Simulation summary

At the r2SCAN+rVV10 level, an m-Hf0.5Zr0.5O2 (011) slab in vacuum (P21/c, 8 cation layers) (alternating Hf/Zr layers, 1 × (3 O → 2 N) substitution per face per 38 Å² cell) (remark: not checked against measurements) shows an interlayer relaxation between cation layers 7 and 8 relative to the bulk (numbered from the surface with the higher vacuum level) of -10.1 %.